Computed values

Formula; Case; Method; Remark; Result
TiN(111) with θ(O) = 1 at the next N sites and θ(H) = 1/3 on top of the O; reaction O-H* + MoO2Br2 → O-MoOBr2(OH)*, 0.93 nm² cell, gas at 10 Pa; transition-state theory on optB88-vdW//r2SCAN+rVV10; r2SCAN+rVV10 missed its lab check on sticking probabilities; log10 of the rate constant of the reverse reaction in s⁻¹ at 250 °C 12.1
bare W(110) surface; "reaction SiH2(NEt2)2 → SiH(NEt2)2* + H* (SiH2(NEt2)2 = bis(diethylamino)silane) at a full inhibitor layer of butanethiol (bound by BuSH → C4H9* + S* + ½ H2; 2.7 per nm²), less one molecule per cell,, 1.48 nm² cell, gas at 10 Pa"; transition-state theory on rev-vdW-DF2//r2SCAN+rVV10; "not checked against measurements; an unconfirmed saddle; with estimated vibrations"; "log10 of the rate constant of the reverse reaction in s⁻¹ at 250 °C 13.0; base-10 logarithm of the reactive sticking coefficient, 250 °C 0.0"
a-Si3N4 with an areal density of 4.3 per nm² for NH2 and 4.3 per nm² for NH; "reaction N-H* + MoO2(acac)2 → N-MoO2(acac)* + Hacac (MoO2(acac)2 = bis(acetylacetonato)dioxomolybdenum) at a full inhibitor layer of acetic acid (bound by AcOH + NH2* → C2H3O2* + NH3; 4.3 per nm²), less one molecule per cell,, 1.16 nm² cell, gas at 10 Pa"; transition-state theory on optB88-vdW//r2SCAN+rVV10; "not checked against measurements; its edge-sharing tetrahedra may be unusually reactive; one patch of a glass that a learned potential made; the slab has a lower form; with estimated vibrations"; "log10 of the rate constant of the reverse reaction in s⁻¹ at 250 °C 1.9; 250 °C desorption rate constant of the gaseous product, as log10(k/s⁻¹) 12.4; base-10 logarithm of the reactive sticking coefficient, 250 °C -9.8"
bare Ru(0001) surface; "reaction Ru(chd)(CO)3 → C9H7O3Ru* + H* (by C-H scission; Ru(chd)(CO)3 = tricarbonyl(1,3-cyclohexadiene)ruthenium) at a full inhibitor layer of butanethiol (bound by BuSH → C4H9S* + ½ H2; 5.7 per nm²), less one molecule per cell,, 1.57 nm² cell, gas at 10 Pa"; transition-state theory on optB88-vdW//r2SCAN+rVV10; "not checked against measurements; a product has no bond to the surface, and might desorb; an unconfirmed saddle; with estimated vibrations"; log10 of the rate constant of the reverse reaction in s⁻¹ at 250 °C 8.5
amorphous Al2O3 with 7.2 OH per nm²; reaction O-H* + B2H6 → O-B2H5* + H2, 1.11 nm² cell, gas at 10 Pa; transition-state theory on optB88-vdW//r2SCAN+rVV10; "r2SCAN+rVV10 missed its lab check on sticking probabilities; a higher saddle may lie on the way; one patch of a glass that a learned potential made; other bonds change too; the slab has a lower form"; "log10 of the rate constant of the reverse reaction in s⁻¹ at 250 °C 0.7; base-10 logarithm of the reactive sticking coefficient, 250 °C -4.9"
bare Mo(110) surface; "reaction MoOF4 → MoOF3* + F* at a full inhibitor layer of aniline (bound by aniline → C6H6N* + ½ H2; 2.6 per nm²), 1.54 nm² cell, gas at 10 Pa"; transition-state theory on r2SCAN+rVV10; "not checked against measurements; each molecule is taken to wait as the bound ion; the inhibitors move aside, over an unknown barrier; the top may be a constrained point on the way into the layer; with estimated vibrations"; log10 of the rate constant of the reverse reaction in s⁻¹ at 400 °C 5.2
a-HfO2 (6.7 OH/nm²); "reaction HfCl4 → HfCl3* + Cl* at a full inhibitor layer of trimethoxy(propyl)silane (bound by Si(nPr)(OMe)3 + H* → SiC5H13O2* + CH4O; 2.5 per nm²), 1.19 nm² cell, gas at 10 Pa"; transition-state theory on optB88-vdW//r2SCAN+rVV10; "not checked against measurements; from a constrained structure, not a true saddle; in the adsorbed product the ligand only bridges to the surface; one patch of a glass that a learned potential made; the top may be a constrained point on the way into the layer; with estimated vibrations"; log10 of the rate constant of the reverse reaction in s⁻¹ at 250 °C 5.1
a-SiO2 (4.1 OH/nm²); "reaction O-H* + Ru(acac)3 → O-Ru(acac)2* + Hacac (Ru(acac)3 = tris(acetylacetonato)ruthenium) at a full inhibitor layer of bis(dimethylamino)dimethylsilane (bound by SiMe2(NMe2)2 + H* → SiC4H12N* + C2H7N; 2.1 per nm²), 1.45 nm² cell, gas at 10 Pa"; transition-state theory on rev-vdW-DF2//r2SCAN+rVV10; "not checked against measurements; one patch of a glass that a learned potential made; the slab has a lower form; with estimated vibrations"; "log10 of the rate constant of the reverse reaction in s⁻¹ at 250 °C 7.1; base-10 logarithm of the reactive sticking coefficient, 250 °C -34.5"
bare Cu(111) surface; "reaction [C2H4S]H* + RuO4 → [C2H4S]ORuO2(OH)* at a full inhibitor layer of ethanethiol (bound by EtSH → C2H5S* + ½ H2; 6.1 per nm²), 1.48 nm² cell, gas at 10 Pa"; transition-state theory on optB88-vdW//r2SCAN+rVV10; "not checked against measurements; a product has no bond to the surface, and might desorb; each molecule is taken to wait as the bound ion; other bonds change too; with estimated vibrations"; log10 of the rate constant of the reverse reaction in s⁻¹ at 250 °C -2.7
bare Co(0001) surface; "reaction MoCl5 → MoCl4* + Cl* at a full inhibitor layer of acetylacetone (enol) (bound by Hacac → C5H7O2* + ½ H2; 2.7 per nm²), 1.47 nm² cell, gas at 10 Pa"; transition-state theory on r2SCAN+rVV10; "not checked against measurements; a product has no bond to the surface, and might desorb; each molecule is taken to wait as the bound ion; from a constrained structure, not a true saddle; the top may be a constrained point on the way into the layer; with estimated vibrations"; log10 of the rate constant of the reverse reaction in s⁻¹ at 400 °C 10.3